Within r2SCAN+rVV10, the (110) surface of In<sub>2</sub>Na<sub>2</sub>GeS<sub>6</sub> (Cc) (remark: perhaps lowered by a distortion) is found to have a surface energy per unit area of 0.51 J m-2.

Cu<sub>2</sub>GeSeS<sub>2</sub> (Cc) (temperature: 300) was studied in HSE06, where its HSE06 BTE lattice thermal conductivity κ<sub>L</sub> in the best-conducting direction at 300 K equals 2.68 W m⁻¹ K⁻¹, its average lattice thermal conductivity without isotope scattering at 300 K from the Boltzmann transport equation using HSE06 equals 2.29 W m⁻¹ K⁻¹, its fractional four-phonon scattering rate Γ<sub>4</sub>/Γ<sub>tot</sub> of heat-carrying phonons at 300 K from the HSE06 Boltzmann transport equation (BTE) equals 13.4 %, its phonon mean free path at 50% cumulative lattice thermal conductivity at 300 K (BTE, HSE06) equals 79.2 nm, its HSE06 lattice thermal conductivity in the a direction at 300 K from the phonon BTE equals 2.41 W m⁻¹ K⁻¹ and its b-axis lattice thermal conductivity at 300 K (HSE06, phonon BTE) equals 2.13 W m⁻¹ K⁻¹.

SnIn<sub>2</sub>O<sub>5</sub> (Cmcm) was studied in r2SCANh, where its net magnetic moment μ equals 0.00 μB/atom.

The (100) surface of SnAsN3 (P21) was studied in r²SCAN, where its surface energy per unit area equals 0.95 J m-2.